Computed values

Ru3Rh (P63/mmc, no. 194); GGA-PBEsol; shear modulus G 196 GPa; E 491 GPa
ScHfSi (I4/mmm, no. 139); r²SCAN; net magnetic moment μ 0.00 μ_B/atom